Calculated properties

formula  case  method  remark  d_min(Au-Au) in the cluster [Å]  distance to the nearest surface Ru atom [Å]  net Bader charge of the cluster [e]  cluster net spin magnetic moment from Hirshfeld analysis [μB]  adhesion energy relative to the free cluster frozen in its supported geometry (positive = bound) [eV]
cluster of 2 Au atoms on Ru(0001) precovered with 0.25 ML of O at hcp sites in a (2×2) pattern  lowest flat-lying form  r2SCAN+rVV10  the slab's magnetism may be an artefact  2.71  2.70  -0.27  0.0  4.36